Simulation summary

an O vacancy near the interface of SiO2 on Si(110), 0.1 Å into the Si from interface 1, total charge 0, reaction: Si-Si + H2 → Si-H + H-Si; HSE (remark: one path at one site in one model; not checked against measurements); ΔE‡ (forward) 2.21 eV; ETS − EFS 2.48 eV; EFS − EIS -0.27 eV